Simulation summary

With ωB97M-V//r2SCAN+rVV10, we obtain for hexafluoroacetylacetone (enol) adsorbed on hydroxylated bixbyite In2O3(111), with 3.4 bridging OH per nm² (coverage 0.56 per nm², reacted: split into C5HO2F6 (on In) and H (on O), 1 O-H bond opened) (remark: not checked against measurements; other products may be lower) a reactive adsorption energy from the gas (negative if exothermic) of -2.07 eV.

Calculations on an O atom (bonded to C; one of 3 alike) of intact adsorbed Co(CO)3(NO) on clean Ir(111) (adsorbed at an areal density of 0.98/nm²) with r2SCAN on r2SCAN+rVV10 geometries (remark: at best metastable, as a reacted form is lower) yield a Bader atomic charge q(O) in the electronic ground state of -1.12 e, a QTAIM charge of O in the presence of the core hole, including the hole's charge of -0.73 e and a Bader electron gain ΔN of the adsorbate in response to core ionization (overestimates the transferred charge) of 0.90.

Calculations on the band of the rock of CH3 bonded to Si (mixed with the antisymmetric Si-C stretch of CH3 bonded to Si; the 2nd highest in wavenumber of 3 such; one mode per cell) at the reacting site after the step SiMe3(NMe2) → SiMe3* + NMe2* on bare GaN(10-10) (1.0 nm² cell) with PBEsol (remark: the product may have lower forms) yield a vibrational frequency in the harmonic approximation of 748 1/cm.

With harmonic transition-state theory on rev-vdW-DF2, we obtain for the reaction Al(CH3)2Cl2* → Al(CH3)Cl2* + CH3* on Al/Cu-terminated η2-CuAl(001) (axes b < c < a) (remark: this method missed its lab check on barriers) a decadic logarithm of the forward rate coefficient in s⁻¹ at 200 °C of 7.2, a decadic logarithm of the forward rate coefficient in s⁻¹ at 300 °C of 7.9, a decadic logarithm of the forward rate coefficient in s⁻¹ at 400 °C of 8.4 and a log10(k_rev/s⁻¹) at 300 °C, per site at unit coverages of 3.4.

With binary-encounter-Bethe (BEB) theory on Hartree-Fock orbitals with an ωB97M-V threshold, we obtain for gaseous NHCl (name: chlorohydridonitrogen) (remark: this method missed its lab check) a peak electron-impact total ionization cross section (TICS) of 5.24 Å².

Calculations on an O atom (bonded to 1 H at 0.97 Å and 1 Sn at 1.96 Å with an angle of 109°; bonded to the added H and Sn; 1.1 Å into the amorphous InGaZnO4 from the interface) at Sn on Ga's site with added H (charge +2; 1.1 Å into the amorphous InGaZnO4 from the interface) in a stack of a-Al₂O₃/a-InGaZnO₄ stack with HSE06 (remark: one small model of the interface; includes a wider rearrangement of the stack) yield an oxygen partial atomic charge (IAO scheme, ground state) of -0.81 e.

Calculations on an O atom (neighbours Ga at 1.86 Å (which has 4 O), Zn at 1.95 Å (4 O), Zn at 1.97 Å (4 O)) in amorphous 2:2:1 indium-gallium-zinc oxide (defect-free, melt-quenched sample 5, broadened by 1 eV, energy scale aligned to the experimental peak of ZnO) with LAK with a full core hole on r2SCAN geometries (remark: such values missed their lab check; a learned potential made the glass) yield a leading-edge position of the O K-edge XAS at σ_abs = 0.25 Mb of 532.25 eV, a centroid energy of the O K-edge absorption spectrum between 528 and 548 eV of 538.40 eV, a location of the 1st of 2 maxima in the O K-edge absorption cross-section of 535.5 eV and a hν at the 2nd of 2 O K-edge absorption maxima of 538.9 eV.

With HSE06-D3(BJ)//r2SCAN+rVV10 with a CCSD(T) cluster correction, we obtain for the etch step (*CH2)Si(CH3)3 + HF(g) + H2O(g) → *CH3 + H2O(g) + SiF(CH3)3(g) (HF breaking the last Si-C back bond, with H2O as the proton's relay) on hydroxylated (101) face of α-cristobalite (SiO₂) bearing 4.9 Q³ silanols per nm² (1.63 nm² supercell) (remark: not checked against measurements) a coadsorption energy E_coads of both reactant molecules (negative = bound) of -1.26 eV, an energy of reaction for infinitely separated reactants and products of -1.23 eV, a reaction energy from separated reactants to adsorbed products of -2.00 eV and a product desorption energy (total for both gas molecules) of 0.77 eV.

With r2SCAN ΔSCF on r2SCAN+rVV10 geometries, we obtain for a C atom (in a molecule with no bond to the surface; bonded to 3 C and Hf; one of 2 alike) of intact adsorbed Hf(MeCp)2Me(OMe) on (0001) surface of β-Si₃N₄ with NH₂ and NH coverages of 6.0 and 6.0 nm⁻² (adsorbed at an areal density of 0.67/nm²) (remark: not checked against measurements) a core-level C 1s binding-energy shift (relative to C bonded to 3 C and Hf in gaseous Hf(MeCp)2Me(OMe)) of -1.02 eV, an initial-state part of the C 1s shift (relative to C bonded to 3 C and Hf in gaseous Hf(MeCp)2Me(OMe)) of -0.29 eV and a final-state (screening) part of the C 1s shift (relative to C bonded to 3 C and Hf in gaseous Hf(MeCp)2Me(OMe)) of -0.73 eV.

With DD-PBE0 on HSE06 geometries, we obtain for the magnesium–fluorine complex (Mg_Zr–F_O) in monoclinic zirconium(IV) oxide (charge 0, spin 1/2, on the O site with 3 Zr at a mean 2.09 Å, about C1 symmetry, nucleus: Zr with 7 O at 2.05 to 2.25 Å, 2.25 Å from the atom with the most spin) (remark: this charge is never the stable one) a ⁹¹Zr quadrupole coupling constant C_Q of -28.3 MHz and an atomic spin population (Voronoi partitioning) of -0.013 electrons.

With HSE06, we obtain for the lanthanum–carbon complex (La_Hf–C_O) in m-hafnium(IV) oxide (most stable geometry for each charge state) (remark: not checked against measurements) a lowest principal value of the defect elastic dipole, q = -1, Fermi energy at the valence-band maximum (expansion positive) of 19.6 eV, an intermediate principal component of the defect elastic dipole in charge state -1, Fermi energy at the valence-band maximum, positive for a defect that expands the host of 21.6 eV and a most positive principal value of the elastic dipole tensor for charge state -1, Fermi level pinned at the VBM (positive for an expansive defect) of 31.0 eV.

Calculations on an ordered monolayer of the phosphonic acid C6H2F5O3P (R-PO(OH)2 → RPO3H* + ½ H2, R = pentafluorophenyl) on clean Cu(100) (molecules packed at 3.94 per nm², 2 to a cell) with rev-vdW-DF2 (remark: this kind of calculation missed its lab check; such changes were mostly too negative) yield a change in work function after coating (Δφ) of -0.07 eV.

Calculations on the fluorine interstitial in Nb₄N₃ (I4/mmm) (alternative low-energy configuration, F coordinated to 6 Nb and 5 N, 1.90 Å from the closest Nb site of the defect-free lattice) with r2SCAN (remark: rough, from a coarse k-mesh) yield a relaxation volume ΔV_rel of 6.9 Å^3.

With HSE06, we obtain for Ru on Ti's site in tetragonal SrTiO3 (I4/mcm) (charge -1, spin 1/2, about C4h symmetry, nucleus: O with 1 Ti at 1.84 Å, 1 Ru at 2.03 Å and 4 Sr at 2.75 to 2.78 Å, 2.03 Å from the atom with the most spin, mean of 2 alike) (remark: some of the distortion may be the host's own) a Fermi contact hyperfine coupling a_iso of ¹⁷O of 0.68 MHz, an axial component of the ¹⁷O hyperfine tensor, (A∥ − A_iso)/2 of 0.62 MHz, a quadrupolar coupling constant χ of oxygen-17 of -2.76 MHz, a η of 0.00, an atomic spin population (Voronoi partitioning) of -0.002 electrons and a p-projected spin magnetization within the atom's PAW sphere of -0.002 electrons.

Calculations on a copper-on-hafnium substitution in zircon-type hafnium(IV) silicate with r2SCAN yield a r_min(Cu–O), charge state q = +1 of 1.95 Å, a Cu dopant offset from the lattice site at q = +1 of 0.43 Å, a r_min(Cu–O), charge state q = -1 of 2.02 Å, a Cu dopant offset from the lattice site at q = -1 of 0.37 Å, a r_min(Cu–O), charge state q = -2 of 2.06 Å and a Cu dopant offset from the lattice site at q = -2 of 0.07 Å.

Calculations on inward diffusion of F at the Al-terminated θ-CuAl2(001) surface (the most weakly bound atom of an adsorbed layer of 9.6 F atoms/nm² (7 per cell), with the others left on the surface, from its most stable site on the surface to that up to 2.15 Å deep) with rev-vdW-DF2 + harmonic transition-state theory (remark: not checked against measurements; the layer reconstructs the surface, and other reconstructions may be lower; a whole plane shifted sideways, so it may depend on the slab's size; the saddle leads to a state with a displaced host atom) yield a log₁₀ rate constant (s⁻¹) at 200 °C of -2.0, a log₁₀ rate constant (s⁻¹) at 300 °C of 0.6 and a log₁₀ rate constant (s⁻¹) at 400 °C of 2.4.

Calculations on a single Cu adatom on Ta(110) with Sb in a quarter of its top layer with transition-state theory on PBEsol with r2SCAN+rVV10's prefactor (remark: not checked against measurements; the adatom is metastable, as it's lower once it enters or rearranges the surface; probably depends on the cell's size; the added element's arrangement is assumed; the prefactor is assumed, and may be tenfold off) yield a surface exchange rate per path for the adatom at 25 °C of 1.3 s⁻¹, a surface exchange rate per path for the adatom at 100 °C of 360 s⁻¹, a surface exchange rate per path for the adatom at 250 °C of 230000 s⁻¹ and a surface exchange rate per path for the adatom at 400 °C of 8.1e+06 s⁻¹.

Calculations on a nitrogen-on-selenium substitution in sphalerite zinc monoselenide (charge -1, Td symmetry, local vibrational mode: the only one, 3-fold degenerate) with PBEsol at r2SCAN's lattice yield an ω_harm (64-site cell, 1 k-point) of 525 1/cm.

With r2SCAN+rVV10, we obtain for the reaction AsH2C(CH3)3(g) → AsHC(CH3)3* + H* (dissociative adsorption; AsHC(CH3)3 goes to the Ga atom and H to the Sb atom) at two bonded surface atoms (bare Ga and bare Sb) on clean GaSb(110) (1.58 nm² cell) a zero-point energy correction to the activation energy from the adsorbed state of -0.11 eV, a ZPE(TS) − ZPE(separated reactants) of -0.09 eV, a zero-point correction to E_ads before reaction of 0.02 eV and a zero-point vibrational energy (ZPVE) correction to the reaction energy of the product relative to the separated reactants of -0.03 eV.

With rev-vdW-DF2, we obtain for an ordered monolayer of the thiol C12H23F3S (R-SH → RS* + ½ H2, R = 12,12,12-trifluorododecyl) on clean Ag(111) (molecules packed at 4.63 per nm², 1 to a cell) (remark: this kind of calculation missed its lab check; without the metal adatoms that real thiolates bind; such tilts were far too large) a tail-group tilt (from surface normal) of 37 °.

With TASK, we obtain for O on N's site with added H near the interface of Si3N4 on the polar faces of GaN (at a depth of 1.4 Å in GaN, measured from interface 1 between its Ga face (0001) and Si₃N₄) (remark: one site in one model; its depth differs with its charge; the same calculation in HSE06 missed its lab check) a (+2/0) charge transition level above the VBM of GaN of 2.19 eV.

With PBEsol, we obtain for Beᵢ migration in c-boron nitride (path: the lowest for long-range travel, charge +2) (remark: not checked against measurements) a migration barrier E_m of 1.84 eV, an activation volume for migration (positive when the barrier increases with pressure) of 0.9 Å^3, a strain derivative of the migration barrier for biaxial strain in the (001) plane (tensile positive) of -35 meV/%, a minimum strain derivative of the migration barrier over orientations, uniaxial stress along [110] (tensile strain positive) of -51 meV/% and a max. dE_m/dε over orientations (uniaxial stress ∥ [110], tensile ε > 0) of 16 meV/%.

With r2SCAN ΔSCF, we obtain for a Ga atom (neighbours O at 1.80, 1.80, 1.84 and 1.88 Å; nearest metal Ga at 2.92 Å; 2.58 Å from the defect) at interstitial H (charge +1; as a hydroxyl; nearest metals In at 2.5 Å, Ga at 2.6 Å, Zn at 2.6 Å, In at 2.6 Å and In at 2.7 Å) in amorphous 3:1:1 indium-gallium-zinc oxide (remark: not checked against measurements; a learned potential made the glass; without the cell's charged background, about 0.2 eV higher per unit of positive charge) a Ga 2p XPS binding energy shift vs. the mean over Ga atoms in the defect-free film of 0.00 eV.

Calculations on the reaction Si(SiH3)4(g) + H* → Si(SiH3)3* + SiH4(g) (exchange with a surface group; the two bonds swap partners) at a surface Ge atom on Ge(001)-(2×1):H (surface cell area 2.56 nm²) with rev-vdW-DF2//r2SCAN+rVV10 (remark: not checked against measurements) yield an adsorption energy before reaction (negative if bound) of -0.52 eV and an E_rxn (separated products vs. separated reactants) of -0.72 eV.

With RPBE on rescaled r2SCAN geometries, we obtain for a freestanding (110) thin film (t = 0.64 nm) of OsAl (Pm3̄m) (3-monolayer film, J ∥ [001], 300 K) (remark: not checked against measurements) a ballistic conductance divided by width (G_b/W) of 10.3 G₀/nm, a ballistic conductance per unit cross-sectional area of 1.24 ×10¹⁵ S/m², a ballistic G/A as a fraction of the bulk value of 1.00 and a relative conductivity σ/σ_bulk (constant-τ approximation, same τ for both) of 0.584.

With CCSD(T)//ωB97X-D3(BJ), we obtain for the gas-phase dissociative ionization e⁻ + BMe2(NC4H8) → BMe(NC4H8) + CH3⁺ + 2 e⁻ (ligand: pyrrolidino) (remark: not checked against measurements) a thermodynamic threshold (T = 0 K) of 14.20 eV.

Calculations on the recoil ejection of Cl from the surface of Si(100)(2×1) with H–Si–Si–H dimers after taking up 5.1 × 10¹⁴ HCl/cm² (kick along the outward normal to the Cl atom, which has 1 Cl-Si bond to the surface and is outermost, 1.18 nm² cell at 0 K, one trajectory after a recoil of 4.585 eV, the departing fragment being the kicked atoms with any ligands that hung on them, less any that have broken away) with r2SCAN molecular dynamics yield a kinetic energy associated with the fragment's normal velocity at 297.62 fs of 0.34 eV and a kinetic energy associated with the fragment's normal velocity at 471.42 fs of 0.01 eV.

Calculations on the band of the bend of OH bonded to Ga (one mode per cell) at the reacting site after the step O-SiH2(NHtBu)* + H2O → O-SiH2(OH)* + tBuNH2 (earlier: SiH2(NHtBu)2 binds at O-H and loses NHtBu as tBuNH2) on amorphous InGaZnO₄ with 6.9 OH/nm² (1.2 nm² supercell) with rev-vdW-DF2 (remark: such values missed their lab check in r2SCAN+rVV10; one small patch, and a learned potential made the glass; the product may have lower forms) yield a vibrational frequency in the harmonic approximation of 846 1/cm.

With r2SCAN with semicore states, we obtain for a Zn atom (bonded to 4 O at 1.96 to 2.03 Å) in amorphous gallium-zinc oxide (1:1 Ga:Zn) (defect-free, melt-quenched sample 3) (remark: such values missed their lab check; a learned potential made the glass) a zinc-67 quadrupolar coupling C_Q of -14.6 MHz.

Calculations on the elementary step ZrF₄(ads) + AlCl₃(ads) → AlCl₃F(ads) + ZrF₃(ads) on Al-terminated D0_23 ZrAl₃(110) with rev-vdW-DF2 (remark: this method missed its lab check) yield a reaction barrier referenced to the separately adsorbed reactants of 1.23 eV.

With harmonic transition-state theory on optB88-vdW//rev-vdW-DF2, we obtain for the reaction Rh(EtCp)(chd)* → Rh(chd)* + (EtCp)* on Rh(111) precovered with 7.6 O per nm² (1.57 nm² cell, chd: 1,3-cyclohexadiene) (remark: the same calculation in rev-vdW-DF2 missed its lab check on clean surfaces' barriers; the layer rearranges into a lower form than its reference; includes a transfer of charge that depends on the cell, and is probably overstated; the layer has a lower arrangement that the search missed; counts from the reactant's rearranged layer; the top may be too high, as its layer is in a higher form than the reactant's; the search may have missed a lower arrangement of the layer; DFT didn't follow the whole path; may be too fast, as any rise to the separated fragments isn't counted) a decadic logarithm of the forward rate coefficient in s⁻¹ at 200 °C of -1.1, a decadic logarithm of the forward rate coefficient in s⁻¹ at 300 °C of 1.1 and a decadic logarithm of the forward rate coefficient in s⁻¹ at 400 °C of 2.7.

With r2SCAN (VASP), we obtain for the Al vacancy at the coherent twin boundary on (111) in Al3Sc (Pm-3m) (a mirror twin, relative to its site in the bulk) (remark: not checked against measurements) a relative energy of the site adjacent to 8 Al and 4 Sc atoms at a distance of 0.0 Å from the middle of the fault of -0.136 eV, a relative energy of the site adjacent to 8 Al and 4 Sc atoms at a distance of 2.3 Å from the middle of the fault of 0.045 eV and a relative energy of the site adjacent to 8 Al and 4 Sc atoms at a distance of 4.7 Å from the middle of the fault of 0.022 eV.